Calculated properties

With r²SCAN on HSE06 geometries, we obtain for Sc on Al's site next to interstitial N in wurtzite AlN (P63mc) (charge 0, spin 1/2, about Cs symmetry, nucleus: N with 1 N at 1.34 Å, 2 Al at 1.81 to 2.03 Å and 1 Sc at 2.08 Å, part of the defect and with the most spin, mean of 2 alike) a quadrupole coupling eQVzz/h of ¹⁴N of -4.09 MHz and a net spin on the atom (in its Voronoi cell) of 0.399 electrons.

Calculations on the C-Mg pair (C_B–Mg_B) in zinc-blende boron nitride (charge +1, spin 1/2, about Cs symmetry, nucleus: N with 3 B at 1.50 to 1.51 Å and 1 Mg at 1.83 Å, 3.02 Å from the atom with the most spin, mean of 2 alike) with r²SCAN on HSE06 geometries yield a quadrupole coupling eQVzz/h of ¹⁴N of -3.12 MHz and a net spin on the atom (in its Voronoi cell) of 0.042 electrons.

Calculations on the Al-Zn pair (Al_Ga–Zn_Ga) in alpha-gallium(III) nitride (charge 0, spin 1/2, about C1 symmetry, nucleus: N with 3 Ga at 1.91 to 1.95 Å and 1 Zn at 1.98 Å, 3.34 Å from the atom with the most spin) with HSE06 (remark: the sign means little, as η is near 1) yield a quadrupole coupling eQVzz/h of ¹⁴N of -0.63 MHz and a field-gradient asymmetry η of 0.98.

Calculations on the Ge-Si pair (Ge_Si–Si_N) in beta-trisilicon tetranitride (#176) (charge +2, spin 1/2, on the N site with 3 Si at a mean 1.74 Å, about Cs symmetry, nucleus: N with 3 Si at 1.74 to 1.75 Å, 2.74 Å from the atom with the most spin, mean of 2 alike) with r²SCAN on HSE06 geometries yield a quadrupole coupling eQVzz/h of ¹⁴N of -2.06 MHz and a net spin on the atom (in its Voronoi cell) of 0.073 electrons.